DFT results

Sn₆Mn₆Sc in P6/mmm by PET-OMat-S (machine-learned potential) -> volume 17.5 A^3/atom
WMoN2 in C2/m, +1% uniaxial strain along [010] by GGA-PBE -> unit cell dimension a 12.47 angstrom, unit cell dimension b 2.883 angstrom, unit-cell parameter c 7.564 angstrom, density 12.55 g cm⁻³, avg. NN distance rNN 2.175 angstrom, d_min(W–first shell) 2.158 angstrom
NiCoSi₂P₂ in R3m by MACE-MPA-0 (machine-learned potential) -> volume 13.1 A^3/atom
ZnCd₂Se₃ in P3m1, -1.5% isotropic strain within the (11-20) plane by GGA-PBEsol -> electron effective mass 0.07 m_e
CdZnTe2 in P-4m2, +2.4% biaxial strain in the (110) plane, other dimensions held by bond-order (force field) -> strain energy per atom 10.71 meV atom⁻¹, mean in-plane normal stress in the tension-positive convention 2.201 GPa
ZrLa₂BaO₆ in P2₁/c, uniaxial [010] strain of -3% by GGA-PBEsol -> longest O bond length in the first coordination shell 2.551 angstrom, average Poisson strain 1.489 %
HfTaC2 in P2/m, P2/m order by r²SCAN -> E_form -1.00 eV per atom
Ge₂BiSbTe₅ in R3m, -1.6% isotropic strain within the (0001) plane by rev-vdW-DF2 -> lattice strain Δd/d0 of the (0001) planes 1.346 %
B2 RuZr by SCAN -> density of states within about 0.2 eV of the Fermi energy 0.242 states/eV per atom, average vF 7.629 10⁵ m/s
Ni₂PrSb₂ in I4/mmm, external pressure of 1.5 GPa by GGA-PBE (remark: not the ground state; doubtful: the cells may be in different spin or electronic states, so their differences needn't come from the stated change) -> density of states within about 0.2 eV of the Fermi energy 1.564 states/eV per atom, spin polarisation in the vicinity of the Fermi level 71.70 %, largest on-site spin moment 2.231 μ_B
WZrSe₂Te₂ in P2/m by PBE+D3(BJ) -> avg. NN distance at the W site (6 neighbors) 2.702 angstrom
GeSi₃O₈ in C2 by PET-OMat-S+D3(BJ) (machine-learned potential) -> volume 14.0 A^3/atom
PbSi₉ in I-4 by GFN1-xTB (tight binding) -> single-crystal elastic constant C33 117.0 GPa, single-crystal elastic constant C44 50.09 GPa, ν (Hill average) 0.278, aggregate compressional wave velocity VP 6.322 km s⁻¹, shear sound speed (polycrystalline) 3.506 km s⁻¹, Debye temperature (elastic) 406.0 K
Ni₃Pt in P2/m, external pressure of 12 GPa by MEAM (force field) (remark: doubtful: it relaxed to a cell whose proportions differ from the given one's by over 8%) -> volume 11.6 A^3/atom
In₂SeS in P3m1, P3m1 ordering, 33% unlike pairs by PBE+D3 (remark: doubtful: it includes the strain energy of another functional's geometry) -> configurational energy relative to the ordered P-6m2 structure containing 33% unlike pairs 0.193 meV atom⁻¹
BiScTi₂O₆ in R3 by SevenNet-0 (machine-learned potential) (remark: doubtful: it relaxed to a cell whose proportions differ from the given one's by over 8%) -> E_form -2.61 eV per atom